First-principles data

- SiO2 on Si(001) (model 2), Si atom (bonded to 4 Si at 2.35 to 2.51 Å; 4.2 Å from the defect's centre; 6.7 Å into the Si from the interface) at interstitial H (charge -1; 9.1 Å into the Si from the interface) in a stack: HSE06 hybrid DFT (remark: one small model of the interface) q_IAO(Si) in the ground state -0.12 e